First-principles data

Formula  Symmetry  Theory  Remark  Energy of formation [eV per atom]
SnZrBa₂O₆  P4/mmm, #123  LDA  doubtful: it includes the strain energy of another functional's geometry  -3.14